DFT results

MACE-MPA-0 (machine-learned potential) gives Si3GeN4SeO (P1, triclinic) (P1 chemical order, 42% hetero-pairs) an energy relative to the P1 order with 46% unlike pairs of 30.33 meV/atom.